Simulation summary

CsHgAs3O6 in R3 by MACE-MPA-0 (machine-learned potential) => volume 21.5 Å³/atom